{"formula": "L21 MnCo2Al", "xc": "DFT-PBEsol", "μ_orb of the most magnetic element [μ_B]": 0.015}
{"formula": "Hf2MnCo3", "sg": "R-3m", "case": "-0.5% (0001) biaxial strain", "xc": "DFT (r2SCAN)", "remark": "doubtful", "μ_orb of the most magnetic element [μ_B]": 0.003, "elastic strain energy [meV per atom]": 0.756, "mean biaxial stress (tension positive) [GPa]": -1.732}
{"formula": "FePt5Zn4", "sg": "P4/mmm", "xc": "rVV10", "μ_orb of the most magnetic element [μ_B]": 0.085, "Poisson's ratio from the Hill-averaged bulk and shear moduli": 0.337, "longitudinal acoustic velocity (polycrystalline average) [km/s]": 4.195, "transverse sound velocity vt of the polycrystalline aggregate [km/s]": 2.082, "Debye temperature ΘD from the average sound velocity [K]": 283.1}
{"formula": "VMn2Si", "sg": "P4/mmm", "xc": "WC", "μ_orb of the most magnetic element [μ_B]": 0.015}
{"formula": "manganese disulphide (MnS2)", "sg": "P-3m1", "xc": "DFT (LDA)", "μ_orb of the most magnetic element [μ_B]": 0.000}
{"formula": "MoMnIrGe", "sg": "F-43m", "case": "[001] axis strained by +2%, remaining dimensions unchanged", "xc": "DFT (LDA)", "μ_orb of the most magnetic element [μ_B]": 0.066, "elastic strain energy [meV per atom]": 5.809, "uniaxial stress (tension positive) [GPa]": 6.776}
{"formula": "inverse Heusler Mn2CoGe", "sg": "F-43m", "case": "-0.75% biaxial strain in the (001) plane", "xc": "DFT-PBEsol", "remark": "doubtful", "μ_orb of the most magnetic element [μ_B]": 0.018, "elastic strain energy [meV per atom]": 0.788, "mean biaxial stress (tension positive) [GPa]": -1.476}
{"formula": "γ′-AlCo3", "case": "-1.5% (001) biaxial strain", "xc": "DFT (LDA)", "μ_orb of the most magnetic element [μ_B]": 0.086}